## wurtzite AlN (P63mc), Ca on Al's site next to Ti on Al's site, charge +1, spin 1/2, about C1 symmetry, nucleus: Ti with 4 N at 1.85 to 1.93 Å, part of the defect, 4.76 Å from the atom with the most spin
HSE results
remark: transition-metal guests' couplings missed their lab check
isotropic ⁴⁷Ti hyperfine coupling a: 0.00 MHz
axial ⁴⁷Ti hyperfine coupling b (A∥ = a + 2b): -0.04 MHz

## rutile TiO2, point defect Pd_Ti, charge +2, spin 1, about Cs symmetry, nucleus: Ti with 6 O at 1.82 to 2.18 Å, 2.18 Å from the atom with the most spin, mean of 2 alike
PBEsol on HSE06 geometries results
remark: hardly checked against measurements for such a metal; a lower, rearranged state exists
isotropic ⁴⁷Ti hyperfine coupling a: 0.76 MHz
axial ⁴⁷Ti hyperfine coupling b (A∥ = a + 2b): -0.03 MHz

## antiferrodistortive SrTiO3, point defect Pd_Ti, charge -2, spin 1, about Ci symmetry, nucleus: Ti with 6 O at 1.80 to 2.02 Å, 3.89 Å from the atom with the most spin, mean of 2 alike
PBEsol on HSE06 geometries results
remark: hardly checked against measurements for such a metal; much of the isotropic part may be the PAW potential's error; some of the distortion may be the host's own; the orbital term is left out, and may be large
isotropic ⁴⁷Ti hyperfine coupling a: -3.67 MHz

## 4H-SiC, Ti_Si-Cl_C, 4H polytype, charge +1, spin 1, on the quasi-cubic site of C and the quasi-cubic site of Si, about Cs symmetry, nucleus: Ti with 4 C at 1.96 to 2.38 Å, 1 Cl at 2.41 Å and 1 Si at 2.63 Å, part of the defect and with the most spin
HSE results
remark: transition-metal guests' couplings missed their lab check; the ground state is unsure; much of the isotropic part may be the PAW potential's error; the orbital term is left out, and may be large
isotropic ⁴⁷Ti hyperfine coupling a: 18.2 MHz

## B1 MgO, Ti_Mg-Ga_Mg, charge -1, spin 1, about C2v symmetry, nucleus: Ti with 6 O at 2.16 to 2.28 Å, part of the defect and with the most spin
r2SCAN on HSE06 geometries results
remark: transition-metal guests' couplings missed their lab check; much of the isotropic part may be the PAW potential's error; the orbital term is left out, and may be large; in a test radical the isotropic part was over 25% off the all-electron value
isotropic ⁴⁷Ti hyperfine coupling a: 17.3 MHz

## HfO2 (Pca2_1), H_i-Ti_Hf, charge -3, spin 1, about C1 symmetry, nucleus: Ti with 7 O at 2.18 to 2.41 Å, part of the defect and with the most spin
DD-PBE0 on HSE06 geometries results
remark: transition-metal guests' couplings missed their lab check; much of the isotropic part may be the PAW potential's error; the electron may be partly the host's own; the orbital term is left out, and may be large
isotropic ⁴⁷Ti hyperfine coupling a: 40.4 MHz

## monoclinic ZrO2 (P21/c), F on O's site next to Ti on Zr's site, charge 0, spin 1/2, on the O site with 3 Zr at a mean 2.09 Å, about C1 symmetry, nucleus: Ti with 6 O at 2.03 to 2.27 Å and 1 F at 2.14 Å, part of the defect and with the most spin
DD-PBE0 on HSE06 geometries results
remark: transition-metal guests' couplings missed their lab check; much of the isotropic part may be the PAW potential's error; the orbital term is left out, and may be large
isotropic ⁴⁷Ti hyperfine coupling a: 44.0 MHz

## zircon-type HfSiO4, V_O-Ti_Hf, charge +1, spin 1/2, about Cs symmetry, nucleus: Ti with 7 O at 2.02 to 2.50 Å, part of the defect and with the most spin
r2SCAN on HSE06 geometries results
remark: transition-metal guests' couplings missed their lab check; much of the isotropic part may be the PAW potential's error; the orbital term is left out, and may be large; in a test radical the isotropic part was over 25% off the all-electron value
isotropic ⁴⁷Ti hyperfine coupling a: 23.9 MHz

## HfZrO4 (Pc), Ti_Hf-C_O, polar orthorhombic phase, Hf and Zr in alternate (001) planes, charge +1, spin 1/2, on the O site with 2 Hf and 1 Zr at a mean 2.11 Å, about C1 symmetry, nucleus: Ti with 6 O at 1.96 to 2.33 Å and 1 C at 2.02 Å, part of the defect, 2.02 Å from the atom with the most spin
DD-PBE0 on HSE06 geometries results
remark: transition-metal guests' couplings missed their lab check; this charge is never the stable one; much of the isotropic part may be the PAW potential's error; the orbital term is left out, and may be large
isotropic ⁴⁷Ti hyperfine coupling a: 0.53 MHz